Relaxed structures from a DFT study of these cases:
- an O vacancy with added N near the interface of SiO2 on GaN(1-100)
- an O vacancy near the interface of SiO2 on GaN(1-100)

They can include metastable forms and reference structures, such as a clean host or a free molecule. Learned potentials proposed many of the starting structures, and made any amorphous part.

A periodic cell (Ga80H4N81O69Si35, net moment 1 μB), relaxed in r2SCAN:
269
Lattice="12.7344 0 0 0 10.3688 0 -0.7418 0.9081 25.2844" pbc="T T T"
N 10.896 4.709 0.415
Ga 10.907 2.736 0.595
N 4.576 4.845 0.632
Ga 1.395 8.048 0.609
N 10.854 9.895 0.646
N 1.465 10.038 0.602
Ga 1.407 2.8 0.689
N 7.715 4.616 0.699
N 1.398 4.753 0.671
Ga 10.935 7.941 0.651
Ga 7.741 8.021 0.695
Ga 4.596 2.887 0.806
Ga 4.552 8.064 0.806
N 4.624 10.019 0.83
Ga 7.734 2.704 0.949
N 7.7 9.99 0.906
Ga 12.522 0.242 1.498
Ga 9.34 5.368 1.547
Ga 12.483 5.429 1.472
N 12.513 2.193 1.575
Ga 2.97 5.485 1.598
N 9.345 7.316 1.628
N 12.55 7.381 1.59
Ga 9.35 0.216 1.725
Ga 2.988 0.286 1.696
N 2.984 2.237 1.687
N 9.408 2.16 1.728
Ga 6.173 5.43 1.657
N 2.922 7.426 1.676
N 6.162 7.374 1.687
Ga 6.15 0.271 1.841
N 6.114 2.21 1.838
Ga 12.511 2.827 3.417
N 2.972 4.814 3.438
N 9.348 4.778 3.42
N 12.505 4.79 3.351
Ga 12.532 8.011 3.426
N 12.528 9.975 3.376
Ga 9.373 2.826 3.524
Ga 2.968 2.858 3.507
N 6.154 4.805 3.498
Ga 2.942 8.029 3.505
Ga 6.16 8.003 3.526
Ga 9.352 7.974 3.467
N 9.352 9.932 3.527
N 2.967 9.986 3.503
Ga 6.15 2.856 3.612
N 6.149 9.952 3.614
Ga 1.352 5.433 4.342
Ga 10.946 5.423 4.348
Ga 10.964 0.227 4.383
Ga 1.353 0.253 4.374
N 1.357 2.209 4.382
N 10.963 2.183 4.414
Ga 4.548 5.447 4.405
Ga 7.77 5.426 4.395
N 1.356 7.384 4.415
N 4.541 7.391 4.428
N 7.764 7.37 4.424
N 10.958 7.372 4.391
Ga 7.771 0.231 4.457
Ga 4.54 0.251 4.461
N 4.537 2.206 4.462
N 7.777 2.191 4.452
Ga 1.361 2.839 6.221
Ga 10.94 2.833 6.24
N 1.363 4.795 6.194
N 4.559 4.799 6.243
N 7.761 4.788 6.238
N 10.935 4.789 6.201
Ga 10.955 8.011 6.235
N 1.367 9.977 6.215
N 10.95 9.965 6.225
Ga 4.551 2.845 6.279
Ga 7.766 2.834 6.276
Ga 1.37 8.021 6.252
Ga 4.546 8.021 6.27
Ga 7.758 8.012 6.262
N 4.545 9.971 6.278
N 7.758 9.964 6.279
Ga 2.95 5.436 7.141
Ga 12.516 5.43 7.149
N 2.948 2.199 7.151
N 6.161 2.198 7.169
N 9.357 2.195 7.188
N 12.518 2.194 7.159
Ga 6.164 5.43 7.158
Ga 9.357 5.423 7.159
N -0.2 7.381 7.205
N 2.952 7.388 7.204
N 6.147 7.38 7.172
N 9.365 7.375 7.16
Ga -0.208 10.608 7.16
Ga 2.946 10.613 7.165
Ga 6.15 10.61 7.166
Ga 9.363 10.607 7.161
Ga -0.227 2.838 8.984
Ga 2.955 2.84 8.973
Ga 6.163 2.842 8.998
Ga 9.341 2.836 9.027
N -0.224 4.794 8.991
N 2.951 4.797 8.974
N 6.167 4.795 9.001
N 9.353 4.786 9.004
Ga 6.141 8.017 9.011
Ga 9.37 8.017 8.99
N -0.208 9.968 8.993
N 2.954 9.973 8.994
N 6.143 9.967 8.988
N 9.351 9.973 8.992
Ga -0.183 8.019 9.058
Ga 2.954 8.027 9.06
N 1.364 2.18 9.867
N 4.561 2.187 9.869
N 10.932 2.202 9.947
Ga 4.552 5.441 9.883
Ga 7.768 5.408 9.942
Ga 1.365 5.458 9.909
N 7.763 7.36 9.865
Ga 1.376 10.585 9.938
Ga 4.548 10.595 9.911
Ga 7.736 10.625 9.879
Ga 10.943 10.611 9.912
N 7.738 2.212 9.958
Ga 10.933 5.413 9.96
N 4.547 7.391 9.986
N 10.951 7.367 9.952
N 1.399 7.402 10.078
Ga 1.364 2.878 11.644
Ga 7.773 8.035 11.65
Ga 4.545 2.845 11.668
N 1.354 4.84 11.715
N 4.553 4.803 11.691
N 4.53 9.959 11.732
N 7.719 9.98 11.679
N 10.94 9.953 11.724
Ga 7.709 2.834 11.82
Ga 10.938 2.849 11.785
N 7.786 4.777 11.806
N 10.912 4.796 11.816
Ga 10.957 8.004 11.774
N 1.385 9.933 11.76
Ga 4.571 8.025 11.851
Ga 1.406 8.013 12.012
N 2.941 2.225 12.521
N -0.172 2.138 12.624
N 9.332 2.148 12.65
N 6.249 7.336 12.616
Ga 9.323 10.584 12.599
N 6.082 2.143 12.729
Ga 2.972 5.412 12.661
Ga 6.144 5.382 12.656
N 9.321 7.419 12.655
Ga -0.208 10.539 12.688
Ga 6.132 10.547 12.672
Ga 2.957 10.612 12.72
Ga -0.209 5.374 12.793
Ga 9.347 5.439 12.817
N -0.244 7.342 12.9
N 3.1 7.367 13.116
H 9.361 2.422 13.634
Si 2.87 2.85 14.164
O 2.778 4.439 14.158
O 5.975 4.418 14.19
O 6.099 9.539 14.198
O 9.162 9.774 14.196
H 2.895 10.281 14.198
Si 0.031 2.721 14.27
Si 5.747 2.844 14.332
Si 6.375 7.966 14.263
Si 9.222 8.179 14.262
O -0.235 9.63 14.275
N -0.168 4.417 14.407
Si 12.154 8.084 14.513
O 9.527 4.998 14.587
O 1.503 2.245 14.792
O 4.258 2.38 14.826
Si 3.632 7.481 14.896
O 7.834 7.591 14.895
O 10.61 7.751 14.946
O 5.212 7.082 14.957
O 11.607 1.91 15.054
O 6.654 2.149 15.438
O 3.678 8.918 15.692
O 0.182 7.409 15.757
O 2.859 6.439 15.854
Si 9.385 4.701 16.167
O 7.913 4.131 16.482
Si 11.367 2.276 16.613
O 10.395 3.533 16.65
Si 7.275 2.704 16.817
O 8.252 1.479 17.13
O 9.613 5.881 17.245
O 0.056 2.662 17.256
Si 3.897 9.167 17.298
O 10.774 1.018 17.432
Si 0.1 7.602 17.376
Si 2.786 6.417 17.487
O 0.399 9.181 17.584
O 2.8 10.3 17.676
O 1.243 6.597 17.939
O 3.633 7.71 17.976
O 5.294 9.63 18.003
O 6.315 2.968 18.073
Si 9.349 1.076 18.203
O 3.419 5.099 18.168
O 11.479 7.305 18.184
Si 1.44 9.988 18.502
Si 10.121 6.547 18.622
Si 0.437 2.493 18.817
O 9.005 10.027 18.811
O 0.824 0.961 19.114
O 1.643 3.465 19.122
O 8.937 7.513 19.142
O 9.391 2.239 19.332
Si 3.107 4.02 19.346
O 4.157 2.804 19.375
Si 5.745 2.562 19.52
Si 5.63 9.849 19.604
O 11.934 2.939 19.734
O 1.828 8.984 19.682
O 6.054 1.02 19.839
O 10.442 5.607 19.93
Si 8.546 8.898 19.851
O 6.931 8.974 20.061
Si 10.587 2.395 20.419
O 4.305 9.567 20.517
O 6.387 3.422 20.742
O 3.14 4.664 20.819
Si 2.915 8.77 20.837
O 10.892 0.91 20.948
O 3.313 7.227 20.908
O 8.169 5.334 21.154
O 5.484 5.83 21.225
O 9.422 9.095 21.22
Si 9.771 5.085 21.32
O 10.095 3.501 21.482
Si 6.695 4.792 21.541
Si 3.885 5.884 21.53
O 12.061 8.988 21.777
Si 10.714 9.912 21.792
O 2.067 9.149 22.15
O 10.353 5.771 22.705
Si 0.585 9.292 22.792
O 3.484 5.798 23.109
O 0.319 10.88 23.115
O 6.704 4.679 23.166
O 10.533 10.432 23.306
O 2.634 0.898 23.847
O 8.215 11.051 23.825
O 8.272 6.609 23.943
O 5.432 11.081 23.89
Si 9.879 6.472 24.099
O 5.633 6.823 24.128
O 0.55 8.432 24.158
Si 9.75 1.042 24.285
Si 1.099 1.295 24.263
Si 6.902 5.856 24.251
O 10.096 2.607 24.364
O 0.79 2.859 24.368
Si 4.041 6.629 24.368
O 10.441 7.933 24.367
Si 6.865 1.178 24.548
Si 4.034 1.31 24.505
O 4.08 2.906 24.547
O 3.48 8.111 24.52
H 7.047 8.732 24.472
O 6.958 2.751 24.668
H 0.689 6 24.99

A periodic cell (Ga80H4N81O69Si35, charge +1), relaxed in r2SCAN:
269
Lattice="12.7344 0 0 0 10.3688 0 -0.7418 0.9081 25.2844" pbc="T T T"
N 10.873 4.728 0.393
Ga 1.381 2.827 0.631
Ga 10.884 2.759 0.561
N 1.377 4.783 0.633
N 4.566 4.898 0.628
Ga 10.923 7.969 0.61
Ga 1.378 8.078 0.608
N 10.828 9.924 0.649
N 1.446 10.062 0.568
N 7.701 4.666 0.684
Ga 7.716 8.061 0.672
Ga 4.574 2.934 0.766
Ga 4.533 8.121 0.802
N 4.606 10.068 0.806
Ga 7.713 2.746 0.899
N 7.682 10.024 0.877
Ga 12.46 5.456 1.433
Ga 12.501 0.275 1.465
N 12.493 2.223 1.539
Ga 9.325 5.401 1.518
N 2.957 2.279 1.643
Ga 2.943 5.52 1.568
Ga 6.155 5.472 1.643
N 9.326 7.349 1.584
N 12.526 7.409 1.567
Ga 2.963 0.33 1.658
Ga 9.322 0.256 1.7
N 9.38 2.197 1.695
N 6.145 7.416 1.666
N 2.905 7.461 1.661
Ga 6.132 0.319 1.806
N 6.095 2.257 1.797
N 12.459 4.823 3.316
N 12.484 10.011 3.346
Ga 12.47 2.862 3.375
N 9.306 4.815 3.39
N 2.925 4.851 3.409
Ga 9.31 8.015 3.418
Ga 12.485 8.049 3.389
Ga 2.924 2.897 3.463
Ga 9.331 2.864 3.486
N 6.113 4.843 3.477
Ga 6.122 8.049 3.495
Ga 2.9 8.07 3.476
N 2.921 10.027 3.469
N 9.306 9.969 3.501
Ga 6.112 2.896 3.573
N 6.108 9.996 3.581
Ga 1.304 0.294 4.333
Ga 10.918 0.268 4.345
N 1.313 2.247 4.346
Ga 1.301 5.468 4.3
Ga 10.899 5.457 4.308
N 10.908 7.407 4.346
Ga 4.495 0.294 4.419
Ga 7.728 0.274 4.421
N 4.495 2.246 4.422
N 7.735 2.23 4.419
N 10.919 2.221 4.38
Ga 4.501 5.485 4.366
Ga 7.73 5.464 4.357
N 1.308 7.419 4.375
N 4.501 7.43 4.388
N 7.728 7.408 4.381
Ga 1.295 2.878 6.18
Ga 4.492 2.885 6.235
Ga 7.709 2.874 6.238
Ga 10.875 2.87 6.202
N 1.287 4.832 6.156
N 4.494 4.838 6.207
N 7.704 4.825 6.197
N 10.863 4.824 6.164
Ga 1.287 8.064 6.197
Ga 4.487 8.065 6.219
Ga 7.707 8.057 6.208
Ga 10.875 8.055 6.177
N 1.29 10.016 6.177
N 4.48 10.013 6.24
N 7.699 10.005 6.245
N 10.879 10.005 6.189
Ga 2.872 0.287 7.11
Ga 6.088 0.285 7.118
Ga 9.298 0.282 7.128
Ga 12.451 0.284 7.121
N 2.885 2.24 7.109
N 6.101 2.24 7.133
N 12.452 2.235 7.127
Ga 2.876 5.471 7.083
Ga 6.107 5.469 7.1
Ga 9.288 5.461 7.122
Ga 12.436 5.465 7.103
N 2.881 7.423 7.124
N 6.095 7.419 7.104
N 9.298 7.414 7.123
N 12.445 7.417 7.138
N 9.293 2.235 7.163
Ga 2.873 2.883 8.926
N 2.855 4.838 8.922
N 6.106 4.835 8.941
N 12.396 4.828 8.949
Ga 6.09 8.063 8.933
Ga 9.287 8.065 8.949
N 2.848 10.011 8.939
N 6.068 10.011 8.943
Ga 6.092 2.885 8.957
Ga 9.264 2.872 9.001
Ga 12.418 2.874 8.951
N 9.261 4.82 8.971
Ga 2.83 8.069 8.962
Ga 12.405 8.067 8.971
N 9.269 10.016 8.963
N 12.419 10.012 8.957
N 1.287 2.22 9.823
N 4.484 2.231 9.826
Ga 1.253 5.486 9.841
Ga 4.478 5.475 9.783
N 4.466 7.429 9.796
N 7.69 7.404 9.82
Ga 4.452 10.649 9.822
Ga 7.656 10.665 9.841
N 10.849 2.239 9.934
N 7.654 2.251 9.943
Ga 7.688 5.451 9.903
Ga 10.823 5.454 9.931
N 1.245 7.435 9.908
N 10.84 7.409 9.931
Ga 1.275 10.635 9.89
Ga 10.849 10.649 9.905
Ga 1.271 2.873 11.607
Ga 4.459 2.855 11.633
N 1.212 4.818 11.65
N 4.481 4.786 11.572
Ga 7.653 8.088 11.637
N 7.633 10.032 11.649
N 4.41 10.065 11.643
Ga 4.416 8.126 11.688
N 1.251 10.022 11.724
N 10.827 9.987 11.726
Ga 7.642 2.849 11.802
Ga 10.848 2.886 11.769
N 7.686 4.786 11.8
N 10.768 4.833 11.791
Ga 10.802 8.035 11.766
Ga 1.21 8.086 11.814
N 6.042 7.335 12.232
Ga 2.842 5.501 12.441
N 2.846 7.374 12.375
Ga 6.034 5.462 12.46
N -0.254 2.188 12.617
N 2.862 2.306 12.55
Ga 6.024 10.553 12.582
Ga 9.221 10.61 12.614
N 9.252 2.176 12.655
Ga -0.334 5.424 12.69
N 9.159 7.438 12.679
Ga -0.326 10.581 12.707
Ga 2.85 10.633 12.707
N 6.013 2.189 12.781
N 12.348 7.367 12.83
Ga 9.223 5.459 12.852
H 9.277 2.472 13.634
O 5.83 9.433 13.987
Si 2.85 3.064 14.143
N 3.088 4.763 14.139
Si -0.057 2.857 14.227
O -0.375 4.424 14.217
O 8.995 9.794 14.205
H 2.88 10.161 14.173
O 5.74 4.473 14.304
Si 9.052 8.195 14.294
O -0.331 9.618 14.269
Si 5.671 2.776 14.395
Si 12.062 8.065 14.482
O 9.153 4.986 14.634
O 5.037 6.887 14.562
O 1.455 2.583 14.78
O 4.16 2.427 14.869
Si 4.436 5.419 14.933
O 7.631 7.664 14.942
O 10.497 7.768 14.922
Si 6.059 8.17 14.929
O 11.684 1.915 15.07
O 6.585 2.212 15.552
O 0.203 7.302 15.608
Si 9.233 4.652 16.219
O 5.58 8.647 16.375
O 10.247 3.43 16.503
O 4.187 5.319 16.489
Si 11.332 2.268 16.605
O 7.795 4.104 16.772
Si 7.216 2.618 17.007
O 8.269 1.429 17.178
O 9.661 5.823 17.243
Si 0.471 7.216 17.22
O 3.187 9.782 17.179
O -0.07 2.818 17.327
O 10.791 0.942 17.366
O 1.744 6.2 17.431
Si 4.502 8.877 17.534
Si 3.337 5.996 17.708
O 0.836 8.705 17.709
O 3.995 7.423 18.019
O 11.894 6.785 18.07
Si 9.416 1.058 18.228
Si 1.918 9.772 18.226
O 6.257 2.603 18.297
O 1.168 0.807 18.44
Si 10.378 6.437 18.562
Si 0.604 2.296 18.703
O 5.325 9.615 18.68
O 3.706 4.953 18.858
O 9.388 7.63 19.029
O 9.005 10.112 19.003
O 1.819 3.242 19.102
O 9.631 2.297 19.256
O 2.536 9.299 19.626
Si 3.189 3.71 19.744
Si 5.831 2.305 19.839
O 4.22 2.473 19.821
O -0.488 2.497 19.867
O 10.527 5.53 19.915
Si 8.773 8.817 19.926
Si 5.863 9.661 20.189
O 7.191 8.726 20.299
O 6.253 0.852 20.406
Si 10.752 2.302 20.438
O 3.206 7.027 20.828
O 6.515 3.339 20.871
O 10.785 0.819 21.029
Si 3.132 8.641 20.959
O 8.219 5.278 21.123
O 3.06 4.365 21.211
O 5.422 5.684 21.25
O 4.659 9.189 21.181
Si 9.829 5.029 21.3
O 9.568 8.92 21.333
O 10.284 3.472 21.446
Si 6.736 4.767 21.573
Si 3.818 5.743 21.59
O -0.608 8.93 21.803
Si 10.778 9.834 21.892
O 2.082 9.002 22.111
O 10.343 5.741 22.701
Si 0.649 9.236 22.801
O 0.373 10.836 23.065
O 6.779 4.735 23.194
O 3.438 5.865 23.164
O 10.592 10.391 23.396
O 2.639 0.918 23.811
O 8.225 11.058 23.798
O 8.279 6.705 23.942
O 5.429 11.115 23.862
Si 9.881 6.487 24.074
O 5.629 6.873 24.102
Si 1.096 1.299 24.22
Si 6.914 5.936 24.248
O 0.6 8.408 24.18
Si 9.753 1.051 24.281
O 10.094 2.618 24.336
O 0.762 2.858 24.321
O 10.493 7.928 24.349
Si 4.041 6.702 24.378
H 7.01 8.781 24.444
Si 6.868 1.201 24.511
Si 4.033 1.347 24.472
O 4.074 2.944 24.513
O 3.494 8.188 24.511
O 6.968 2.772 24.63
H 0.668 6.049 24.958

A periodic cell (Ga80H4N81O69Si35, charge -1), relaxed in r2SCAN:
269
Lattice="12.7344 0 0 0 10.3688 0 -0.7418 0.9081 25.2844" pbc="T T T"
N 10.888 4.703 0.409
Ga 10.902 2.73 0.593
N 4.568 4.843 0.625
Ga 1.388 8.042 0.61
N 10.848 9.889 0.643
N 1.461 10.033 0.599
Ga 1.4 2.794 0.687
N 7.706 4.61 0.693
N 1.391 4.747 0.666
Ga 10.928 7.935 0.651
Ga 7.735 8.017 0.693
Ga 4.59 2.885 0.804
Ga 4.546 8.062 0.811
N 4.619 10.017 0.828
Ga 7.729 2.7 0.947
N 7.695 9.988 0.901
Ga 12.516 0.236 1.499
Ga 9.332 5.362 1.544
Ga 12.477 5.422 1.471
N 12.507 2.187 1.571
Ga 2.963 5.479 1.597
N 9.337 7.31 1.623
N 12.543 7.374 1.586
Ga 9.344 0.21 1.725
Ga 2.982 0.282 1.696
N 2.978 2.233 1.682
N 9.402 2.155 1.723
Ga 6.165 5.426 1.654
N 2.915 7.421 1.674
N 6.158 7.37 1.683
Ga 6.145 0.267 1.84
N 6.108 2.206 1.832
N 12.499 4.782 3.343
Ga 12.506 2.819 3.417
N 2.966 4.807 3.431
N 9.343 4.77 3.411
Ga 12.526 8.003 3.427
N 12.523 9.967 3.371
Ga 9.368 2.818 3.523
Ga 2.962 2.851 3.507
N 6.148 4.798 3.49
Ga 2.936 8.022 3.507
Ga 6.155 7.996 3.527
Ga 9.346 7.966 3.467
N 9.347 9.924 3.522
N 2.961 9.979 3.498
Ga 6.145 2.849 3.611
N 6.144 9.945 3.609
Ga 1.346 5.423 4.342
Ga 10.94 5.414 4.347
Ga 1.347 0.244 4.376
Ga 10.959 0.217 4.384
N 1.351 2.2 4.375
N 7.771 2.182 4.444
N 10.957 2.174 4.407
Ga 4.542 5.438 4.404
Ga 7.765 5.417 4.392
N 1.349 7.375 4.41
N 4.535 7.383 4.421
N 7.759 7.361 4.418
N 10.952 7.363 4.385
Ga 4.535 0.243 4.463
Ga 7.766 0.223 4.458
N 4.532 2.197 4.455
Ga 1.356 2.827 6.223
Ga 10.936 2.82 6.241
N 1.357 4.782 6.184
N 4.553 4.787 6.232
N 7.758 4.776 6.225
N 10.929 4.776 6.19
Ga 10.951 7.999 6.238
N 1.361 9.965 6.209
N 10.946 9.953 6.219
Ga 4.546 2.834 6.279
Ga 7.762 2.823 6.275
Ga 1.364 8.009 6.255
Ga 4.54 8.009 6.272
Ga 7.754 8.001 6.264
N 4.539 9.96 6.271
N 7.755 9.952 6.273
N 2.943 2.185 7.141
Ga 2.944 5.422 7.141
Ga 12.51 5.415 7.148
N 6.157 2.185 7.159
N 9.352 2.181 7.179
N 12.513 2.18 7.152
Ga 6.16 5.417 7.153
Ga 9.352 5.409 7.159
N -0.206 7.368 7.199
N 2.946 7.375 7.195
N 6.143 7.368 7.162
N 9.361 7.361 7.154
Ga 2.941 10.6 7.169
Ga 6.145 10.597 7.168
Ga 9.359 10.593 7.163
Ga 12.522 10.594 7.164
Ga -0.227 2.82 8.99
Ga 2.951 2.822 8.976
Ga 6.156 2.827 9
Ga 9.338 2.818 9.028
N -0.232 4.776 8.975
N 2.946 4.779 8.959
N 6.167 4.779 8.979
N 9.349 4.769 8.992
Ga 6.133 8.001 9.012
Ga 9.367 7.999 8.995
N -0.213 9.948 8.986
N 2.948 9.955 8.987
N 6.139 9.951 8.98
N 9.349 9.954 8.986
Ga -0.181 8 9.066
Ga 2.948 8.01 9.065
N 1.361 2.158 9.857
N 4.558 2.169 9.858
N 7.736 2.193 9.947
N 10.926 2.181 9.94
Ga 1.363 5.436 9.913
Ga 4.548 5.422 9.881
Ga 7.759 5.386 9.939
N 7.758 7.34 9.854
N 10.949 7.346 9.95
Ga 1.372 10.565 9.947
Ga 4.542 10.581 9.915
Ga 7.731 10.606 9.878
Ga 10.942 10.59 9.917
Ga 10.929 5.39 9.959
N 4.544 7.374 9.972
N 1.394 7.382 10.073
Ga 7.762 8.008 11.647
Ga 4.524 2.832 11.676
Ga 1.387 2.854 11.654
N 1.344 4.808 11.694
N 4.559 4.783 11.66
N 4.527 9.932 11.72
N 10.941 9.923 11.725
N 7.717 9.953 11.669
Ga 7.7 2.814 11.82
Ga 10.942 2.828 11.789
N 7.78 4.755 11.79
N 10.904 4.775 11.805
Ga 10.961 7.973 11.782
N 1.372 9.899 11.753
Ga 4.557 7.999 11.854
Ga 1.425 7.982 12.039
N 2.942 2.177 12.513
N -0.173 2.111 12.603
N 9.33 2.123 12.641
N 6.242 7.302 12.606
N 9.314 7.396 12.646
Ga 9.319 10.557 12.593
N 6.086 2.111 12.706
Ga 6.121 5.34 12.656
Ga -0.202 10.519 12.694
Ga 6.12 10.524 12.66
Ga 2.951 10.599 12.725
Ga -0.191 5.322 12.771
Ga 2.976 5.346 12.761
Ga 9.336 5.413 12.804
N -0.246 7.285 12.921
N 3.096 7.392 13.105
H 9.357 2.394 13.626
Si 0.049 2.705 14.246
Si 2.884 2.888 14.193
O 6.041 4.357 14.181
O 6.103 9.508 14.18
O 9.157 9.746 14.191
H 2.854 10.189 14.177
Si 5.729 2.794 14.32
O -0.269 4.275 14.26
N 2.856 4.495 14.295
Si 6.361 7.933 14.251
Si 9.206 8.149 14.253
O -0.249 9.585 14.271
Si 12.137 8.044 14.52
O 9.434 5.023 14.588
O 1.498 2.18 14.76
O 4.271 2.233 14.785
O 5.195 7.05 14.945
Si 3.621 7.485 14.884
O 7.819 7.569 14.892
O 10.59 7.718 14.945
O 11.642 1.876 15.056
O 6.676 2.123 15.421
O 3.741 8.931 15.69
O 0.138 7.376 15.788
O 2.795 6.555 15.903
Si 9.343 4.699 16.157
O 7.886 4.129 16.537
Si 11.363 2.287 16.583
O 10.361 3.521 16.592
Si 7.259 2.684 16.806
O 8.248 1.469 17.14
O 9.616 5.868 17.247
O 0.022 2.746 17.252
Si 3.909 9.191 17.288
O 10.786 1.04 17.438
Si 0.082 7.615 17.397
Si 2.769 6.473 17.517
O 0.389 9.197 17.579
O 2.8 10.32 17.655
O 1.229 6.637 17.999
O 3.628 7.759 18.017
O 5.295 9.666 18.017
O 6.278 2.918 18.055
Si 9.359 1.079 18.198
O 3.412 5.152 18.196
O 11.457 7.33 18.209
Si 1.437 10.023 18.474
Si 10.105 6.547 18.62
Si 0.419 2.539 18.799
O 9.036 10.022 18.808
O 0.82 1.005 19.063
O 1.614 3.519 19.13
O 8.913 7.506 19.144
O 9.386 2.234 19.338
Si 3.09 4.046 19.34
O 4.12 2.81 19.351
Si 5.706 2.565 19.508
Si 5.621 9.863 19.617
O 11.926 2.952 19.749
O 1.811 9.052 19.689
Si 8.547 8.903 19.844
O 6.014 1.036 19.89
O 10.425 5.607 19.931
O 6.936 9.001 20.064
Si 10.581 2.396 20.421
O 4.307 9.545 20.536
O 6.344 3.46 20.712
O 3.155 4.65 20.833
Si 2.898 8.774 20.825
O 3.258 7.217 20.879
O 10.893 0.914 20.957
O 8.153 5.338 21.158
O 5.472 5.875 21.227
O 9.422 9.093 21.216
Si 9.754 5.083 21.317
O 10.075 3.5 21.485
Si 6.668 4.813 21.528
Si 3.868 5.9 21.52
O 12.056 8.983 21.777
Si 10.712 9.91 21.789
O 2.063 9.133 22.156
O 10.344 5.767 22.702
Si 0.581 9.284 22.792
O 3.471 5.819 23.102
O 0.316 10.873 23.114
O 6.671 4.681 23.154
O 10.528 10.423 23.307
O 2.629 0.895 23.844
O 8.21 11.049 23.821
O 8.261 6.595 23.934
O 5.427 11.082 23.887
Si 9.869 6.465 24.096
O 5.626 6.828 24.131
Si 6.887 5.849 24.245
O 0.539 8.425 24.158
Si 9.746 1.036 24.284
Si 1.094 1.289 24.261
O 10.093 2.601 24.361
O 0.784 2.853 24.365
Si 4.033 6.636 24.366
O 10.425 7.928 24.363
Si 6.861 1.177 24.545
Si 4.029 1.308 24.503
O 4.074 2.904 24.544
O 3.475 8.118 24.52
H 7.048 8.731 24.469
O 6.957 2.751 24.662
H 0.682 5.995 24.985
